trigonal Rb3Li2HgF8 (space group P-3m1) by DFT-r2SCAN → saturation magnetisation μ_0M_s 0.049 T, spin polarization at the Fermi level -100 %
tetragonal RbCr4O8 (space group I4/m) by r2SCAN+U → saturation magnetisation μ_0M_s 0.73 T, spin polarization at the Fermi level 100 %
trigonal MnRh3Al2 (space group P-3m1) by DFT-r2SCAN → saturation magnetisation μ_0M_s 0.66 T, spin polarization at the Fermi level 16 %
CsNiFe2Cl8 (space group C2/m) by r2SCAN+U+rVV10 → saturation magnetisation μ_0M_s 0.25 T, spin polarization at the Fermi level -100 %
monoclinic Pb2InNpCl8 (space group P2/m) by r2SCAN+U → saturation magnetisation μ_0M_s 0.12 T
Fe2CoB2 (space group P4/mbm) by DFT-r2SCAN → saturation magnetisation μ_0M_s 1.68 T, spin polarization at the Fermi level -45 %
NbCrNi (space group Amm2) by DFT-r2SCAN → saturation magnetisation μ_0M_s 0.14 T, spin polarization at the Fermi level 16 %
Co (space group P4132) by DFT-r2SCAN → saturation magnetisation μ_0M_s 1.94 T, spin polarization at the Fermi level -68 % [experiment: Co (hcp, P63/mmc): saturation magnetisation 1.787 T]